Computed values

Ge₃SeS₅ (space group P3m1) | SG4 (remark: doubtful: it includes the strain energy of another functional's geometry) | ΔHf: -0.2 eV atom⁻¹
Cd₄ZnSe₂Te₃ (space group R3m) | LAK (remark: doubtful: it includes the strain energy of another functional's geometry) | ΔHf: -0.6 eV atom⁻¹
RbLi₂Bi (space group R3m) | r²SCAN | ΔHf: -0.6 eV atom⁻¹
HfPdSi (space group Pnma) | LDA (remark: doubtful: it includes the strain energy of another functional's geometry) | ΔHf: -1.0 eV atom⁻¹
Ti₂V₂Au (space group I4/mmm) | LAK | ΔHf: -0.2 eV atom⁻¹
Ti3Ru4Pt (space group Pmmm) | MACE-MPA-0 (machine-learned potential) | ΔHf: -0.6 eV atom⁻¹
Sr6Te2S3Se (space group C2) | GGA-PBEsol | ΔHf: -2.0 eV atom⁻¹
Zr₂AgZn (space group P4/mmm) | r²SCAN | ΔHf: -0.1 eV atom⁻¹
In3AlN2P2 (space group Cm) | r²SCAN | ΔHf: -0.3 eV atom⁻¹
Ti3Cu (space group Immm) | PET-OMat-S (machine-learned potential) | ΔHf: 0.0 eV atom⁻¹
Ca₂LaSi₆ (space group P6/mmm) | GGA-PBEsol | ΔHf: -0.5 eV atom⁻¹
MgPbSe2 (space group Pmn21) | r²SCAN | ΔHf: -0.9 eV atom⁻¹
Zn2AuCu (space group P4/mmm) | OFR2 (remark: doubtful: it includes the strain energy of another functional's geometry) | ΔHf: -0.1 eV atom⁻¹
Y₃ScO (space group Pm3̄m) | GGA-PBEsol | ΔHf: -1.2 eV atom⁻¹
Ba₂TiSnSe₆ (space group Fm3̄m) | MACE-MPA-0 (machine-learned potential) | ΔHf: -1.1 eV atom⁻¹
HgBiOS (space group C2) | MACE-MPA-0 (machine-learned potential) | ΔHf: -0.7 eV atom⁻¹